Computed values

| formula | symmetry | system | theory | remark | result |
|---|---|---|---|---|---|
| Zr5Rh2In4 intermetallic | Pbam | r2SCAN structure, axes c < a < b | HSE06 + Boltzmann transport with a constant mean free path | the same calculation in r2SCAN missed its lab check; so anisotropic that a polycrystal's value can lie far from the mean | apparent carrier density from the size of the mean Hall coefficient at 295 K 0.201 ×10²² cm⁻³ |
| thermal ALD of Ru on Ru(0001) from Ru(CH2CHCHCH2)(CO)3, then O2 | - | doses: 10 Pa for 2 s then 100 Pa for 10 s, with 5 s purges | a mean-field microkinetic model on RPBE//rev-vdW-DF2 (worse than guessing on published processes) | this model missed its lab check; the precursor already loosens a ligand as it lands; the model has no sink for the precursor's carbon, so any that stays limits growth | lowest temperature of the ALD window (scanned from 50 to 400 °C) 200 °C |
| Si-substituted Pbca HfO2 (antipolar orthorhombic), Si/(all cations) = 6.25% | - | clamped to the polar phase's (001) plane at -1% biaxial strain, in its own lowest orientation, one quasi-random Hf30Si2O64 cell | r2SCAN+rVV10 | - | mean Bader charge of Si 3.27 e; mean Bader charge of Hf 2.73 e; mean Bader charge of O -1.38 e |
| one Sb atom on free-standing monolayer 1H-MoS2 with one S vacancy in the upper face | - | - | HSE06+rVV10 on r2SCAN+rVV10 geometries | not checked against measurements | barrier to pass through the sheet from where it lands (from above) 7.60 eV; barrier to pass through the sheet from where it lands (from below) 4.62 eV |
| L21 LuCu2In | - | - | RPBE + Boltzmann transport | the same calculation in r2SCAN missed its lab check | electron mean free path at 295 K, as ρλ over the phonon-limited resistivity 9.16 nm; current-weighted electron mean free path at 295 K 9.85 nm |
| melt-quenched amorphous InGaZnO4 (quench rate 270 K/ps) | - | O atom (bonded to 1 In, 1 Ga and 1 Zn; to 2 In, 1 Ga and 1 Zn without the defect; 3.02 Å from the defect) at an O vacancy holding one H (charge +1; as H on metal; the missing O was bonded to 1 In and 3 Zn; nearest metals Zn at 1.9 Å, Zn at 2.3 Å, In at 2.6 Å, Zn at 2.9 Å and Ga at 3.2 Å) | HSE06 on r2SCAN geometries | such values missed their lab check; a learned potential made the glass; includes a lasting rearrangement of the glass | quadrupole coupling C_Q of ¹⁷O 3.06 MHz |
| fcc Cu Σ19(331)[1-10] STGB containing a solute Al atom | - | substituting for Cu 1.8 Å from the boundary plane, one solute atom per 1.11 nm² | r2SCAN | this method missed its lab check | segregation energy from a substitutional site in bulk Cu (negative if bound) 0.01 eV |
| amorphous SiO2 with 4.1 OH per nm² | - | N atom (in C2H8NOSi; bonded to 2 C and Si) of the adsorbed product of the step O-SiH(NMe2)2* + H2O → O-SiH(NMe2)(OH)* + HNMe2 (earlier: SiH(NMe2)3 binds at O-H and loses NMe2 as HNMe2), coverage 0.69 per nm² | HSE06 ΔSCF on r2SCAN+rVV10 geometries | its lab check passed, but had no case like this; one small patch, and a learned potential made the glass; the surface is metastable, as it has a lower form; the product may have lower forms | core-level N 1s binding energy (from the vacuum level of the adsorbate-free surface, calibrated to one measured line) 404.21 eV |
| amorphous indium gallium zinc oxide with an atomic ratio of In:Ga:Zn = 1:3:6 | - | O atom (bonded to 1 Ga and 3 Zn; 3.80 Å from the defect) at interstitial H (charge +1; as a hydroxyl; nearest metals Zn at 2.4 Å, Zn at 2.5 Å, Zn at 2.5 Å, Zn at 2.6 Å and Ga at 2.8 Å) | LAK on r2SCAN geometries | such values missed their lab check; a learned potential made the glass | quadrupole coupling C_Q of ¹⁷O 2.29 MHz |
| amorphous In-Ga-Zn oxide (In:Ga:Zn = 4:1:1) | - | O atom (neighbours In at 2.12 Å (which has 5 O), In at 2.17 Å (6 O), In at 2.23 Å (5 O), In at 2.24 Å (6 O); 2.74 Å from the defect) at an O vacancy (charge +1; the missing O was bonded to 4 In; nearest metals In at 2.2 Å, In at 2.2 Å, In at 2.3 Å, In at 2.7 Å and In at 3.8 Å) | HSE06 on r2SCAN geometries | not checked against measurements; a learned potential made the glass; it may ionize in a larger cell; this form is never the stable one in HSE06 | isotropic ¹⁷O hyperfine coupling -97.0 MHz; principal ¹⁷O hyperfine value (smallest in size) -86.0 MHz; principal ¹⁷O hyperfine value (middle in size) -87.0 MHz; principal ¹⁷O hyperfine value (largest in size) -118 MHz |
| amorphous oxide of In and Ga in the atomic ratio 1:2 | - | Ga atom (bonded to 4 O; 3.77 Å from the defect) at interstitial H (charge +1; as a hydroxyl; nearest metals Ga at 2.5 Å, Ga at 2.5 Å, Ga at 2.7 Å, Ga at 3.3 Å and Ga at 3.5 Å) | LAK on r2SCAN geometries | such values missed their lab check; a learned potential made the glass | quadrupole coupling C_Q of ⁷¹Ga -12.0 MHz |
| 4H-SiC | P63mc | Ga on Si's site, 4H polytype, charge 0, spin 1/2, on the hexagonal site of Si, about C1 symmetry, nucleus: C with 3 Si at 1.85 to 1.87 Å and 1 Ga at 2.01 Å, 3.26 Å from the atom with the most spin | PBEsol on HSE06 geometries | - | isotropic ¹³C hyperfine coupling a 4.77 MHz; axial ¹³C hyperfine coupling b (A∥ = a + 2b) 7.90 MHz; net spin on the atom (in its Voronoi cell) 0.077 electrons |